Simulation summary

formula  space group  method  average electron effective mass [mₑ]
In₃Te₄Cl  Cm  r2SCAN+rVV10  0.24
MnCl₃ (manganese trichloride)  P3₁  r2SCAN+rVV10  6.07
MgTeO4  Cmmm  r2SCAN+rVV10  0.33